We ran HSE06 ΔSCF on r2SCAN+rVV10 geometries on a surface Ga atom (bonded to 4 O, and to S of the adsorbate; 2.4 Å below the adsorbate-free surface's top heavy atom) beside intact adsorbed EtSH on amorphous InGaZnO4 surface at a coverage of 6.9 OH per nm² (surface concentration Γ = 0.86 nm⁻²) (remark: its lab check passed, but had no case like this; one small patch, and a learned potential made the glass; the surface is metastable, as it has a lower form; its calibration, in a metal, may not carry over) and found that its Ga 2p3/2 binding energy (referenced to the vacuum level of the adsorbate-free surface, calibrated to one measured line) is 1122.35 eV.